Calculated properties

Within detailed balance with unit sticking on optB88-vdW//rev-vdW-DF2, SiCl3OC(CH3)(CHC(CH3)(O)) adsorbed on Sc/Si-terminated ScSi(010) (axes c < a < b) (remark: the same calculation in rev-vdW-DF2 missed its lab check on binding energies; a lower, chelated state may have been missed) is found to have a desorption rate constant at 200 °C, log10(k/s⁻¹) of -19.6, a desorption rate constant at 300 °C, log10(k/s⁻¹) of -12.9 and a desorption rate constant at 400 °C, log10(k/s⁻¹) of -8.2.
initially bare tetragonal SrTiO3(001), TiO2-ended, after replacing 0.8 O per nm² by 2 Cl each (1.21 nm² cell) was studied in HSE06//r2SCAN+rVV10, where its valence band edge of the top half of the slab, referenced to the vacuum level equals -7.28 eV and its vacuum-referenced CBM projected on the upper half of the slab equals -4.15 eV.
Within DFT (r2SCAN), Al on Si's site next to interstitial C in 4H-SiC [P63mc] (4H polytype, charge +3, Cs symmetry, local vibrational mode: the 3rd highest of 7 found about its light atoms) (remark: further local modes may be missing; may lie within the host's longitudinal optical band) is found to have a mode KE fraction on one C at 1.87 Å from defect Al (higher of 2 values) of 0.30, a squared amplitude of the normalised mass-weighted eigenvector on a C atom 1.87 Å from the defect Al, smaller of 2 such values of 0.30 and a fractional contribution of the defect's aluminum atom to the kinetic energy of the mode of 0.13.
A F dopant on an O site complexed with an O vacancy defect (F_O–Vac_O) in hafnon (hafnium silicate) (charge -2, spin 1/2, about Cs symmetry, nucleus: Si with 2 O at 1.75 Å and 1 Hf at 2.51 Å, 2.51 Å from the atom with the most spin) was studied in DD-PBE0 on HSE06 geometries, where its integrated spin magnetization in the atom's Voronoi volume equals 0.235 electrons.
Within DD-PBE0 on HSE06 geometries, a Nb dopant on a Si site (Nb_Si) in zinc-blende Si₀.₅Ge₀.₅ [F4̄3m] (an ordered alloy, charge 0, spin 1/2, about D2d symmetry, nucleus: Si with 4 Ge at 2.39 to 2.40 Å, 3.97 Å from the atom with the most spin, mean of 8 alike) is found to have an integrated spin magnetization in the atom's Voronoi volume of 0.011 electrons.
V/AlN(101̄0) (single adatom, bare surface) was studied in transition-state theory on PBEsol with r2SCAN+rVV10's prefactor (remark: the same calculation in r2SCAN+rVV10 missed its lab check on barriers; assumes that the spin changes freely along the path; the prefactor is assumed, and may be tenfold off), where its per-path rate constant for hopping in the lowest-barrier direction at 25 °C equals 0.073 s⁻¹, its per-path rate constant for hopping in the lowest-barrier direction at 100 °C equals 56 s⁻¹, its per-path rate constant for hopping in the lowest-barrier direction at 250 °C equals 110000 s⁻¹ and its per-path rate constant for hopping in the lowest-barrier direction at 400 °C equals 7.5e+06 s⁻¹.
The ligand transfer F* + GaCl3 → Cl* + GaFCl2, which hands Cl to a top Hf atom (originally bonded to 6 F) on HfF₄(100) surface (1.52 nm² cell) was studied in r2SCAN+rVV10 (remark: not checked against measurements), where its adsorption energy E_ads prior to reaction, with negative values for exothermic adsorption equals -1.37 eV, its reaction energy at infinite separation of both reactants and products equals 0.59 eV, its reaction energy with products still adsorbed, relative to the separated reactants equals -1.01 eV and its desorption energy of the gaseous reaction product equals 1.59 eV.
Within HSE06-D3(BJ)//r2SCAN+rVV10 with a ωB97M-V cluster correction, the reaction NH2(g) + H* → NH3(g) (abstraction by a radical) at a surface C atom on H-saturated diamond(110) (1.07 nm² cell) (remark: r2SCAN+rVV10 missed its lab check on barriers) is found to have a transition-state energy relative to the adsorbed state of 0.33 eV, a TS energy vs. separated reactants of 0.19 eV, a barrier for the back reaction of the adsorbed products of 0.92 eV and an overall barrier height, largest energy difference between any state and a later, higher one, counting desorption of 0.33 eV.
The ligand transfer F* + Al(CH3)2(OCH3) → OCH3* + AlF(CH3)2, which hands OCH3 to a top La atom (originally bonded to 9 F) on LaF₃(0001) surface (1.33 nm² cell) was studied in ωB97M-V//r2SCAN+rVV10 (remark: not checked against measurements; other bonds change too), where its reaction energy at infinite separation of both reactants and products equals -0.07 eV, its reaction energy with products still adsorbed, relative to the separated reactants equals -2.06 eV and its desorption energy of the gaseous reaction product equals 1.99 eV.
Within DFT-PBEsol, the band of the rock of CH3 bonded to N (mixed with the antisymmetric N-C stretch of CH3 bonded to N; the 3rd highest in wavenumber of 3 such; one mode per cell) at the reacting site after the step Hf(NMe2)4 → Hf(NMe2)3* + NMe2* on Ru(0001), with a quarter layer of O in hcp hollows (2×2) (1.0 nm² cell) (remark: not checked against measurements; the product may have lower forms) is found to have an infrared band strength per cell for out-of-plane polarisation of 0.1 km/mol.
Within DD-RSH-CAM, a Bi dopant on a Be site (Bi_Be) in wurtzite beryllium oxide is found to have a closest bismuth–oxygen distance, charge state +3 of 1.92 angstrom, a bismuth displacement from the lattice site in the +3 charge state of 0.16 angstrom, a closest bismuth–oxygen distance, charge state +2 of 2.01 angstrom, a bismuth displacement from the lattice site in the +2 charge state of 0.03 angstrom, a closest bismuth–oxygen distance, charge state +1 of 2.09 angstrom and a bismuth displacement from the lattice site in the +1 charge state of 0.02 angstrom.
a Ge dangling bond back-bonded to three O atoms near the GeO₂/Ge(110) interface (2.0 Å into the amorphous GeO2 from interface 2) was studied in TASK (remark: one site in one model; the same calculation in HSE06 missed its lab check), where its effective electron correlation energy, U_eff, of the defect in charge state 0 equals 0.90 eV.
Within rev-vdW-DF2, CH3CHNCH3 adsorbed on Al/Cu-terminated η2-CuAl(001) (axes b < c < a) is found to have a d_min(C–Al), adsorbate C to surface Al of 2.08 angstrom, a d_min(N–Al), adsorbate N to surface Al of 2.00 angstrom, a C-C bond length of the adsorbed species of 1.53 angstrom and a length of the longest C-N bond within the adsorbed species of 1.51 angstrom.
A C atom (in C2H5O; bonded to 2 H, O and C) of the adsorbed product of the step OH* + EtOH → OEt* + H2O on OH-terminated anatase TiO₂(001) (4.7 terminal OH nm⁻²) (coverage 0.78 per nm²) was studied in PBEsol ΔSCF on r2SCAN+rVV10 geometries (remark: the real surface's full reconstruction is left out; the product may have lower forms), where its E_B(C 1s) (adsorbate-free surface E_vac = 0, calibrated to one experimental line) equals 291.66 eV.
the gas-phase ligand exchange GaF3 + GeH4 → GaHF2 + GeH3F was studied in PBE0-D3(BJ)//ωB97X-D3(BJ) (remark: not checked against measurements), where its Δ_rH(298 K) equals -0.2 kJ mol⁻¹.
Within RPBE//rev-vdW-DF2, atomic F adsorbed on Ru/Si-terminated CsCl-type RuSi(110) precovered with 4.1 F per nm² (0.97 nm² cell) (remark: the same calculation in rev-vdW-DF2 missed its lab check on clean surfaces) is found to have an adsorption energy E_ads (negative = bound) of -4.08 eV and an E_ads − E_ads(clean surface), positive if weaker of 0.22 eV.